Calculated properties

At the r²SCAN+rVV10//rev-vdW-DF2 level, the splitting of adsorbed Al(CH3CH(CH2)CH3)2Br into surface-bound Al(CH3CH(CH2)CH3)2 and one bromine adatom on the aluminum-terminated (110) face of Al3Ta (remark: this method puts whole depositions too far uphill) shows a ΔE_rxn (species adsorbed separately) of 0.35 eV.

According to RPBE//rev-vdW-DF2, the surface reaction cyclo[C(CHC)CCCHCHCH](a) → CCHCHCHC(C)CHC(a) on the Ru(10-11) facet (remark: not checked against measurements) has a ΔE_rxn (species adsorbed separately) of -0.36 eV.

At the r²SCAN+rVV10//rev-vdW-DF2 level, C–C bond cleavage in star-shaped C4* to give CCC* + C* on the Si-terminated NiSi2(111) surface (star-C4: three bare carbon atoms around a fourth) (remark: not checked against measurements; the surface itself rearranges) shows a ΔE_rxn (species adsorbed separately) of -0.50 eV.

At the RPBE//rev-vdW-DF2 level, the reaction SiFI3* → SiFI2* + I* on Ni-terminated δ-Ni2Si(100) (axes b < a < c) (remark: not checked against measurements) shows a ΔE_rxn (species adsorbed separately) of -1.95 eV.

According to rev-vdW-DF2, the surface reaction Mo(HBr)(NH2)Br3(ads) → Mo(NH2)Br3(ads) + HBr(ads) on Mo/N-terminated β-Mo2N(001) (remark: this method puts whole depositions too far uphill) has a ΔE_rxn (species adsorbed separately) of -0.18 eV.

At the optB88-vdW//rev-vdW-DF2 level, the elementary step CH3CH* → CH2CH* + H* on the Si-terminated (011) surface of MnP-type RhSi (axes b < a < c) (remark: not checked against measurements) shows a ΔE_rxn (species adsorbed separately) of 0.14 eV.

At the r²SCAN+rVV10//rev-vdW-DF2 level, scission of surface-bound Al(C2H5)Cl2 into surface-bound AlCl2 and C2H5 on the Al termination of θ-CuAl2(001) (remark: this method puts whole depositions too far uphill) shows a ΔE_rxn (species adsorbed separately) of 0.26 eV.

At the r²SCAN+rVV10//rev-vdW-DF2 level, the reaction CCHCHCCCH2CH2CO* → CH2CH2CCCHCHC* + CO* on Ir(211) (remark: not checked against measurements) shows a ΔE_rxn (species adsorbed separately) of -0.87 eV.

At the RPBE//rev-vdW-DF2 level, CH3CH2CH2* → CH3CH2CH* + H* on the Si-terminated Mo3Si(110) surface (remark: not checked against measurements) shows a ΔE_rxn (species adsorbed separately) of 0.77 eV.

At the r²SCAN+rVV10//rev-vdW-DF2 level, the reaction MoCp(CO)2(NO)* + O* → Mo(cyclo[CCHCHCHCH])(CO)2(NO)* + OH* on Mo(111) (remark: this method puts whole depositions too far uphill) shows a ΔE_rxn (species adsorbed separately) of 1.03 eV.

According to r²SCAN+rVV10, the reaction O-H* + Mo(PhEt)2 → O-Mo(PhEt)(PhEt·H)* (Mo(PhEt)2 = bis(ethylbenzene)molybdenum) on hydroxylated ZrO2(-111) in the monoclinic phase, with 4.5 bridging OH/nm² (1.33 nm² cell) (remark: not checked against measurements) has an E(adsorbed products) − E(separated reactants) of -0.49 eV.

At the rev-vdW-DF2//r²SCAN+rVV10 level, the reaction APTES → SiC9H23NO3* (in which the surface's N-Si bond parts; APTES = (3-aminopropyl)triethoxysilane) on amorphous Si3N4, surface groups: 4.3 NH2/nm² + 4.3 NH/nm² (1.16 nm² cell) (remark: not checked against measurements; its edge-sharing tetrahedra may be unusually reactive; one patch of a glass that a learned potential made; other bonds change too; the slab has a lower form) shows a reaction energy to the adsorbed products relative to the separated reactants (annealed surface) of -1.53 eV.

At the r²SCAN+rVV10//rev-vdW-DF2 level, CH3NCH2O* → CH3NCH2* + O* on Cu(111) (remark: not checked against measurements) shows a ΔE_rxn (species adsorbed separately) of 0.28 eV.

At the r²SCAN+rVV10//rev-vdW-DF2 level, H atom transfer from adsorbed SiH2Cl to the Si-terminated (112) surface of tetragonal WSi2, leaving SiHCl* (remark: not checked against measurements) shows a ΔE_rxn (species adsorbed separately) of -0.52 eV.

According to optB88-vdW//r²SCAN+rVV10, the reaction O-H* + SiH3Me → O-SiH2Me* + H2 (SiH3Me = methylsilane) on amorphous HfO2 with 6.7 OH/nm² (1.19 nm² cell) (remark: not checked against measurements; one patch of a glass that a learned potential made; other bonds change too) has an E(adsorbed products) − E(separated reactants) of -0.85 eV, an energy of the separated products relative to the separated reactants of -0.76 eV and a desorption energy of the gaseous by-product of 0.09 eV.

According to r²SCAN+rVV10//rev-vdW-DF2, H atom transfer from adsorbed CH3CH to the Si-terminated (112) surface of tetragonal MoSi2, leaving CH2CH* (remark: not checked against measurements) has a ΔE_rxn (species adsorbed separately) of 0.05 eV.